1. YLuGe2O7 [C2]: DFT (LDA) (remark: doubtful: it includes the strain energy of another functional's geometry) energy of mixing from Lu2Ge2O7 and Y2Ge2O7 in the C2/m structure -3.329 meV/atom